Compound, Symmetry, Case, Theory, Mean electron mass [m_e]
Ga3PAs2, Cm, -, GLLB-SC, 0.06
Al2S3, Cc, lattice parameters set to Al2Se3 values, vdW-DF-cx, 0.36
K6NbVSe8, R3, -, PBE, 1.32
SrAl2HfO6, P4/mmm, -, PBEsol, 0.54